DFT results

[mBEEF] LiMgRhH6 [F-43m, cubic]: m_h* (harmonic average over directions) = 0.641 m_e
[DFT-r2SCAN] BAl2P2As [I-4m2]: m_h* (harmonic average over directions) = 0.303 m_e
[SCAN] InSiCN [P3m1, trigonal]: m_h* (harmonic average over directions) = 0.533 m_e
[rev-vdW-DF2] HfSi2C3 [P3m1, trigonal]: m_h* (harmonic average over directions) = 0.473 m_e
[DFT-PBEsol] PtZnF4 [I-4] (remark: doubtful): m_h* (harmonic average over directions) = 0.861 m_e
[EV93] ordered AuAl0.5Ga0.5S2 [I-4, tetragonal]: m_h* (harmonic average over directions) = 0.596 m_e
[DFT-PBEsol] Ca2RuH6 [Fm-3m, cubic] (remark: doubtful): m_h* (harmonic average over directions) = 8.372 m_e
[DFT-PBEsol] ZnSc2GeN4 [Pm, monoclinic] (remark: doubtful): m_h* (harmonic average over directions) = 2.434 m_e